{"compound": "Ga impurity in Cu", "method": "r²SCAN", "SFE change per unit solute content [mJ/m² per at.%]": -5.13, "stacking-fault energy γ_SF of the unalloyed metal [mJ/m²]": 51.1, "solute misfit volume [Å^3]": 2.93}
{"compound": "Tl impurity in Cu", "method": "r²SCAN", "SFE change per unit solute content [mJ/m² per at.%]": -4.93, "stacking-fault energy γ_SF of the unalloyed metal [mJ/m²]": 51.1, "solute misfit volume [Å^3]": 12.2}
{"compound": "Cd impurity in Cu", "method": "r²SCAN", "SFE change per unit solute content [mJ/m² per at.%]": -2.86, "stacking-fault energy γ_SF of the unalloyed metal [mJ/m²]": 51.1, "solute misfit volume [Å^3]": 8.48}